Calculated properties

formula & system & theory & remark & result \\
\hline
clean CoSi$_2$(111) with the surface stacking sequence Si/Co/Si & surface Co atom (bonded to 7 Si, and to N of the adsorbate; 1.3 Å below the adsorbate-free surface's top heavy atom) beside intact adsorbed NO, adsorbate coverage of 0.91 per nm² & r²SCAN ΔSCF on r²SCAN+rVV10 geometries & its lab check passed, but had no case like this & XPS chemical shift of Co 2p3/2 from the substrate component 0.06 eV; Co 2p3/2 core-level shift excluding final-state screening, relative to the same line of the substrate 0.20 eV; final-state (screening) contribution to the Co 2p3/2 binding energy shift from the substrate line -0.14 eV \\
clean (0001) surface of cobalt & surface Co atom (bonded to 9 Co, and to Mo of the adsorbate; level with the adsorbate-free surface's top heavy atom) beside reacted Mo(CO)6 (split into C5MoO5 (on Co) and CO (on Co)), adsorbate coverage of 1.19 per nm² & PBEsol ΔSCF on r²SCAN+rVV10 geometries & its lab check passed, but had no case like this; other products may be lower; about the mean of a spin-split line & XPS chemical shift of Co 2p3/2 from the substrate component -0.11 eV \\